amorphous SiO2 with 4.1 OH per nm², etch step (*O)SiF3 + H2(g) → *OH + SiHF3(g) (H2 breaking the last Si-O back bond; once the site has reacted with 2 HF), at the Si that starts bonded to F at 1.56, F at 1.57, F at 1.57 and O at 1.60 Å, whose 1.60 Å bond breaks, 1.45 nm² cell by transition-state theory on RPBE//r²SCAN+rVV10 (remark: r2SCAN+rVV10 missed its lab check on barriers; one patch of a glass that a learned potential made; one site of one small amorphous model; the surface is metastable, as it has a lower form) -> base-10 logarithm of the reaction rate in s⁻¹ per unoccupied site, starting from the gaseous reactant at 1 Torr and 25 °C -38.5, base-10 logarithm of the reaction rate in s⁻¹ per unoccupied site, starting from the gaseous reactant at 1 Torr and 250 °C -20.3, base-10 logarithm of the reaction rate in s⁻¹ per unoccupied site, starting from the gaseous reactant at 1 Torr and 600 °C -10.7
(2×1)-reconstructed Si(100) carrying one H on every dimer atom, etch step (*Si)SiF3 + H2O(g) → *SiH + SiF3(OH)(g) (H2O breaking the last Si-Si back bond; once the site has reacted with 2 HF), 1.18 nm² surface cell by transition-state theory on ωB97M-V//r²SCAN+rVV10 (remark: r2SCAN+rVV10 missed its lab check on barriers) -> log10 of the rate per vacant site in s⁻¹ for barrier crossing from the gas phase, 1 Torr and 25 °C -20.0, log10 of the rate per vacant site in s⁻¹ for barrier crossing from the gas phase, 1 Torr and 250 °C -10.5, log10 of the rate per vacant site in s⁻¹ for barrier crossing from the gas phase, 1 Torr and 600 °C -5.2, log10 of the rate constant (s⁻¹) from the adsorbed state at 25 °C -14.2, log10 of the rate constant (s⁻¹) from the adsorbed state at 250 °C -3.2
F-terminated Si0.5Ge0.5(100)-(2×1) with one F per dimer atom, etch step (*Si)2SiF2 + HF(g) → (*Si)SiF3 + *SiH (HF breaking the Si-Si back bond; once the site has reacted with 1 F2), reacting Si initially bonded to two F (1.59, 1.59 Å) and two Si (2.33, 2.34 Å), breaking the 2.34 Å bond, cell area 1.22 nm² by transition-state theory on r²SCAN+rVV10 (remark: this method missed its lab check on barriers; one random arrangement of the alloy) -> base-10 logarithm of the reaction rate in s⁻¹ per unoccupied site, starting from the gaseous reactant at 1 Torr and 25 °C -13.0, base-10 logarithm of the reaction rate in s⁻¹ per unoccupied site, starting from the gaseous reactant at 1 Torr and 250 °C -6.4, base-10 logarithm of the reaction rate in s⁻¹ per unoccupied site, starting from the gaseous reactant at 1 Torr and 600 °C -2.8, log10 of the rate constant in s⁻¹ for reaction from the adsorbed state at 25 °C -11.7, log10 of the rate constant in s⁻¹ for reaction from the adsorbed state at 250 °C -1.6, log10 of the rate constant in s⁻¹ for reaction from the adsorbed state at 600 °C 3.8
H-covered Ge(110) surface, apart from the reacting sites, reaction SiHCl3(g) → SiHCl2* + Cl* (dissociative adsorption) at two bonded surface atoms (bare Ge and bare Ge), 1.36 nm² surface cell by transition-state theory on RPBE//r²SCAN+rVV10 (remark: r2SCAN+rVV10 missed its lab check on barriers) -> log₁₀ of the rate of crossing the barrier from the gas, per free site, in s⁻¹, at p = 1 Torr and T = 300 °C -8.1, log₁₀ of the rate of crossing the barrier from the gas, per free site, in s⁻¹, at p = 1 Torr and T = 400 °C -6.8, log₁₀ of the rate of crossing the barrier from the gas, per free site, in s⁻¹, at p = 1 Torr and T = 500 °C -5.7